Calculations on Pb5SnSTeSe4 in Cm with HSE06 yield a calculated smallest direct gap of 0.463 eV.
Calculations on MgAgInTe3 in Cm with evGW0@PBEsol yield a calculated smallest direct gap of 1.232 eV.
With HSE06+D3(BJ), we obtain for C5H11NO2 in P2_1/c (at a pressure of 2 GPa) a calculated smallest direct gap of 7.545 eV.
With DD-RSH-CAM, we obtain for C6H11Cl3O2 in P21/c (at 1 GPa) a calculated smallest direct gap of 9.915 eV.
With HSE06, we obtain for Mg2PbSe2Te in Cmc2_1 (at the lattice parameters of Mg2CdSe2Te) a calculated smallest direct gap of 2.684 eV and a hole effective mass (harmonic mean over directions) of 0.762 m₀.
Calculations on zirconium germanate (ZrGeO4) in I-4m2 with GW (G0W0@PBE) yield a calculated smallest direct gap of 5.428 eV.
Calculations on gold(III) chloride (AuCl3) in P2_1/c (+1.5% (001) biaxial strain) with GW (G0W0@r2SCAN) yield a calculated smallest direct gap of 3.316 eV and a median energy of optical excitations of 7.975 eV.
Calculations on Na2NiO3 in C2/m with HSE06 yield a calculated smallest direct gap of 2.623 eV.
With MGGAC, we obtain for Ga6AsP5 in C222 a calculated smallest direct gap of 2.192 eV.
With HSE06, we obtain for Ga2AlN2P in Imm2 (-0.5% (010) biaxial strain) a calculated smallest direct gap of 1.225 eV and a median energy of optical excitations of 7.048 eV.
With PBEsol, we obtain for Mg3Cd2ZnTe6 in P-4m2 (+1.5% [001] uniaxial strain) a calculated smallest direct gap of 1.431 eV.
With HSE06+D3, we obtain for InB3N2As2 in Pmm2 a calculated smallest direct gap of 0.587 eV.